DFT results

Calculations on the gas-phase reaction InH3(OH2) → InH3 + H2O with r²SCAN-D4//PBE0-D3(BJ) (remark: this method missed its lab check) yield an enthalpy of bond dissociation at 298 K of 47.9 kJ mol⁻¹.
Calculations on the gas-phase reaction ZnH(OEt) → ZnH + OEt with ωB97M(2)//PBE0-D3(BJ) (remark: not checked against measurements) yield an enthalpy of bond dissociation at 298 K of 371.9 kJ mol⁻¹.
With r²SCAN-D4//PBE0-D3(BJ), we obtain for the gas-phase reaction BCl2(NSi2H6) → BCl2 + NSi2H6 (NSi2H6: disilylamido) (remark: not checked against measurements) an enthalpy of bond dissociation at 298 K of 527.1 kJ mol⁻¹.
With ωB97M(2)//PBE0-D3(BJ), we obtain for the gas-phase reaction SbH3 → SbH2 + H an enthalpy of bond dissociation at 298 K of 278.4 kJ mol⁻¹.
Calculations on the gas-phase reaction ZrCl3(NEt2) → ZrCl3 + NEt2 with ωB97M-V//PBE0-D3(BJ) (remark: not checked against measurements) yield an enthalpy of bond dissociation at 298 K of 371.6 kJ mol⁻¹, a Gibbs free energy change of the reaction at 298 K and 1 bar of 318 kJ mol⁻¹, a Gibbs free energy change of the reaction at 500 K and 1 bar of 280 kJ mol⁻¹ and a Gibbs free energy change of the reaction at 700 K and 1 bar of 243 kJ mol⁻¹.
Calculations on the gas-phase reaction AlF(OH)2 → AlF(OH) + OH with PBE0-D3(BJ) (remark: not checked against measurements) yield an enthalpy of bond dissociation at 298 K of 511.0 kJ mol⁻¹ and a ΔS(298 K, 1 bar) for the reaction of 156 J/(mol K).
Calculations on the gas-phase reaction Ge(hmds)2 → Ge(hmds) + hmds (hmds: bis(trimethylsilyl)amido) with r²SCAN-D4//PBE0-D3(BJ) (remark: not checked against measurements) yield an enthalpy of bond dissociation at 298 K of 324.0 kJ mol⁻¹.
With r²SCAN-D4//PBE0-D3(BJ), we obtain for the gas-phase reaction Pd(acac)2 → Pd(acac) + acac (acac: acetylacetonato) (remark: not checked against measurements) an enthalpy of bond dissociation at 298 K of 368.1 kJ mol⁻¹.
With r²SCAN-D4//PBE0-D3(BJ), we obtain for the gas-phase reaction NbCl4(NHMe) → NbCl4 + NHMe (remark: not checked against measurements) an enthalpy of bond dissociation at 298 K of 255.3 kJ mol⁻¹.
With ωB97M-V//PBE0-D3(BJ), we obtain for the gas-phase reaction AlCpMe2 → AlCpMe + Me (remark: not checked against measurements) an enthalpy of bond dissociation at 298 K of 333.2 kJ mol⁻¹, a Gibbs free energy change of the reaction at 298 K and 1 bar of 289 kJ mol⁻¹, a Gibbs free energy change of the reaction at 500 K and 1 bar of 257 kJ mol⁻¹ and a Gibbs free energy change of the reaction at 700 K and 1 bar of 225 kJ mol⁻¹.
Calculations on the gas-phase reaction AlMe2(nBu) → AlMe2 + nBu with ωB97M-V//PBE0-D3(BJ) (remark: not checked against measurements) yield an enthalpy of bond dissociation at 298 K of 340.2 kJ mol⁻¹, a Gibbs free energy change of the reaction at 298 K and 1 bar of 282 kJ mol⁻¹, a Gibbs free energy change of the reaction at 500 K and 1 bar of 242 kJ mol⁻¹ and a Gibbs free energy change of the reaction at 700 K and 1 bar of 203 kJ mol⁻¹.
With CCSD(T)//PBE0-D3(BJ), we obtain for the gas-phase reaction Si(CF3)Cl3 → Si(CF3)Cl2 + Cl an enthalpy of bond dissociation at 298 K of 458.7 kJ mol⁻¹.